Q: What does DFT (r2SCAN) give for an Al_Si center (site 3 of 4) in Pt3PdSi4 (Pm) (1 in 16) (remark: doubtful: it includes the strain energy of another functional's geometry)?
A: The energy of substitution is -1.1 eV.

Task: estimate the MACE-MPA-0 (machine-learned potential) result for ScCuTe2 (P3m1).
Answer: cell volume per atom 26 Å³/atom

Q: What does PET-OMAD-S (machine-learned potential) give for a P_Ge center in Ge (P-3m1) (1 in 36)?
A: The energy of substitution is 0.3 eV.

Task: estimate the optB86b-vdW result for a Si_Al center (site 1 of 3) in ordered In0.25Al0.75N (P3m1) (1 in 12).
Answer: calculated largest spacing between adjacent energy levels near the Fermi level 1.194 eV and calculated energy of the lowest unoccupied state relative to the highest occupied state 0.000 eV

Task: estimate the PBE+D3(BJ) result for the (010) surface of MgIn2Sb (Cm) (6.2 Å film).
Answer: calculated band gap E_g 0.0 eV

Task: estimate the DFT (PBE) result for the (100) surface plane of Ni2PI (Pmn21) (3.5 Å film).
Answer: average nearest-neighbor distance ⟨d_NN⟩ 2.172 Å, film thickness t from the outermost nuclear positions 3.333 Å and shortest interatomic contact 2.071 Å

Q: What does HSE06@PBE give for a neutral O vacancy (next to 1 Mg and 3 Zn) in MgCdZn4O6 (Pmm2) (24-atom cell)?
A: The calculated largest spacing between adjacent energy levels near the Fermi level is 1.637 eV and the calculated energy of the lowest unoccupied state relative to the highest occupied state is 1.637 eV.

Task: estimate the PET-OMat-S (machine-learned potential) result for a neutral Mo vacancy in WMoP3As (Cm) (36-atom cell, from the pure elements).
Answer: defect formation energy 2.7 eV

Q: What does r²SCANh give for Ga2SbAs (P-4m2)?
A: The calculated largest spacing between adjacent energy levels near the Fermi level is 0.921 eV and the calculated energy of the lowest unoccupied state relative to the highest occupied state is 0.921 eV.
Measurements on GaAs0.5Sb0.5 (alloy, F-43m) find a band gap of 0.81 eV.

Q: What does PBE+D4 give for a neutral La vacancy in La2C3 (I-43d) (40-atom cell, La-rich) (remark: doubtful: it includes the strain energy of another functional's geometry)?
A: The defect formation energy is 2.5 eV.

Q: What does DFT (LDA) give for the (100) surface of LaCu2Sn2 (P4/nmm) (6.8 Å film)?
A: The workfunction is 4.3 eV.

Task: estimate the SevenNet-0 (machine-learned potential) result for the (010) surface plane of ordered Mg0.25Zn0.75O (Cm) (4.9 Å film).
Answer: surface energy γ 1.0 J/m²

Q: What does PET-OMAD-S+D3(BJ) (machine-learned potential) give for an isolated sheet of Bi2Te2S (R-3m) (2 layers)?
A: The lowest zone-centre optic mode frequency (negative when imaginary) is 15.91 1/cm.

Q: What does DFT (PBEsol) give for an In_Pd center (9-fold site) in IrPd2NiGe2 (P4/nmm) (25% In)?
A: The density of states N(E) averaged over approximately E_F ± 0.4 eV is 0.350 states/eV per atom.

Task: estimate the hybrid DFT (HSE06) result for ordered Sc0.75Ga0.25N (I4/mmm).
Answer: calculated direct gap E_g,dir 1.657 eV

Q: What does DFT (LDA) give for PtNiSi2 (Pmn21)?
A: The density of states N(E) averaged over approximately E_F ± 0.4 eV is 0.295 states/eV per atom.